r2SCAN+rVV10 run on LaPdBi2 [P4/nmm] finished: formation energy = -0.82 eV/atom
DFT (r2SCAN) run on La2InGe2 [P4/mbm] finished: formation energy = -0.87 eV/atom
DFT (r2SCAN) run on ZrIr7 [Fm-3m] finished: formation energy = -0.39 eV/atom
DFT (r2SCAN) run on Mn3Pt7 [Cmmm] finished: formation energy = -0.56 eV/atom
DFT (r2SCAN) run on TbThNi2 [Amm2] finished: formation energy = -0.41 eV/atom
r2SCANh run on Bi8Ir7O29(BO3) [P1] finished: formation energy = -1.02 eV/atom
hybrid DFT (HSE06) run on AgZn2GaS4 [I-42m] finished: formation energy = -0.80 eV/atom
DFT (r2SCAN) run on MnGa2 [P4/mmm] finished: formation energy = -0.16 eV/atom
DFT (r2SCAN) run on W5Si3 [I4/mcm] finished: formation energy = -0.16 eV/atom [expt.: formation enthalpy -134.4 kJ/mol (tetragonal)]
DFT (r2SCAN) run on CoSbS [P213] finished: formation energy = -0.35 eV/atom
r2SCAN+rVV10 run on In2Ga3As3S3 [Pmm2] finished: formation energy = -0.56 eV/atom
DFT (r2SCAN) run on Cu3Sn3S8 [R-3m] finished: formation energy = -0.43 eV/atom